Computed values

With HSE06, we obtain for Rb3ScU2S6 [No. 12] a calculated E_g^dir of 0.66 eV. With r²SCAN shifted to the HSE06 gap, we obtain for cubic perovskite RbMgF3 [Pm-3m] a RI (long-wavelength limit) of 1.45, an electronic contribution to the dielectric constant of 2.11, a refractive index at 589 nm of 1.46, a V_d of 120, a direct absorption onset at α = 1 μm⁻¹ of 9.74 eV and a calculated absorption onset energy minus bandgap of 0.13 eV. Calculations on Cs3SbBr2F6 [C2/m] with r²SCAN yield a volume of 33.5 Å³/atom. Calculations on SrAl2Te2Se2 [Cccm] with r²SCAN+rVV10 yield a density of states effective mass for electrons of 0.43 m0, an electron effective density of states (Nc) at 300 K of 7.2e+18 per cm³, an energy separation between the two lowest conduction bands of 0.45 eV, an effective hole mass of 0.66 m0, a valence-band density-of-states effective mass of 1.3 m0 and a VB effective density of states at 300 K of 3.5e+19 per cm³. Calculations on Ba2Zn6Ge3 [No. 189] with r²SCAN yield an elastic constant C11 of 90.2 GPa, an elastic constant C12 of 38.6 GPa, an elastic constant C13 of 29.4 GPa, an elastic constant C33 of 113 GPa and an elastic constant C44 of 39.2 GPa. With r²SCAN, we obtain for La3Ag2Ga3 [No. 63] a bulk resistivity times mean free path along the axis where the product is largest of 32.1 ×10⁻¹⁶ Ω m². With r²SCAN+rVV10, we obtain for C8H16CuN4O2 [P-1] an average atomic basin volume of nitrogen from Bader analysis of 13.1 Å^3, an average atomic basin volume of hydrogen from Bader analysis of 6.2 Å^3, an average atomic basin volume of copper from Bader analysis of 11.8 Å^3, an average atomic basin volume of carbon from Bader analysis of 7.8 Å^3 and an average atomic basin volume of oxygen from Bader analysis of 18.5 Å^3. With r²SCAN+rVV10, we obtain for Ba6HgTe3I2 [C2/m] a N(E_F) of 0.37 per eV per atom. Calculations on YMgAu2Ga2 [No. 164] with r²SCAN yield a DOS at the Fermi level (SOC included) of 0.44 per eV per atom. Calculations on alpha-gallium oxyhydroxide with r²SCAN yield a hole effective mass along b of 4.3 m0, a m_h* along a of 4.4 m0 and a hole mass parallel to the c-axis of 4.6 m0. With r²SCAN, we obtain for SrLa2Zn6 [No. 191] (remark: metallic, and in good metals electrons carry most of the heat) a K/G of 3.14, a longitudinal wave speed c_L of 3.45 km s⁻¹, a S-wave velocity V_S of 1.63 km s⁻¹, an average sound velocity of 1.84 km s⁻¹, a Debye temperature (Θ_D) of 191 K and a minimum lattice thermal conductivity of 0.46 W/(m·K). With r²SCAN, we obtain for Na5YW4O16 [No. 88] an effective mass of electrons of 5.30 m0. With r²SCAN+rVV10, we obtain for GaBr3 [P21/c] an elastic constant C46 of -0.4 GPa. Calculations on Sc3CoRu2 [No. 65] with r²SCAN yield a minimum Sc–Ru interatomic distance of 2.74 Å and a minimum Sc–Co interatomic distance of 2.75 Å. With r²SCAN, we obtain for Hf3Fe2Ru [P4/mmm] an average atomic basin volume of hafnium from Bader analysis of 13.6 Å^3, an average atomic basin volume of iron from Bader analysis of 17.1 Å^3 and an average atomic basin volume of ruthenium from Bader analysis of 20.7 Å^3. Calculations on Ba2CeCu2Se5 [No. 12] with r²SCAN+rVV10 yield a hole effective mass along b of 0.77 m0, an effective hole mass along a direction 3° from the a axis of 1.4 m0 and a m* of holes at 3° from the normal to (001) of 10 m0.